monoclinic TiTa2Nb2N5 (#12), (001) in-plane biaxial strain of +1%, no out-of-plane cell relaxation by PBE => mean nearest-neighbor separation 2.162 angstrom, shortest N nearest-neighbour distance 2.113 angstrom, first-shell N bond distance (max.) 2.331 angstrom
monoclinic MgZn4O5 (#8), -2% (100) biaxial strain by PBE => a-axis length 10.85 angstrom, b lattice parameter 3.211 angstrom, lattice constant c 7.841 angstrom, density ρ 5.019 g/cm³, mean nearest-neighbor separation 1.982 angstrom, shortest O nearest-neighbour distance 1.967 angstrom
orthorhombic HfGeO4 (#65), (001) in-plane biaxial strain of +3%, no out-of-plane cell relaxation by LDA (remark: without LO-TO splitting) => highest optical phonon frequency at Γ 744 cm⁻¹
monoclinic Ga7InAs8 (#6) by r²SCAN => calculated direct gap Eg,dir 0.735 eV
rhombohedral Co3PdMn3 (#146) by PBEsol => heat of formation 0.11 eV/atom
rhombohedral LaZrBr2 (#160), -0.5% (0001) biaxial strain by LDA => average Fermi velocity 1.091 10⁵ m/s, E(ε) − E(0) 0.243 meV per atom, direction-averaged in-plane stress σip (positive for tension) -0.396 GPa
hexagonal MgZn (#187), +0.75% (0001) biaxial strain by PBEsol => lowest zone-center optical phonon frequency (negative if imaginary) 154.7 cm⁻¹
rhombohedral AgCuGa (#160) by PET-OMAD-S (machine-learned potential) (remark: without LO-TO splitting) => highest optical phonon frequency at Γ 214 cm⁻¹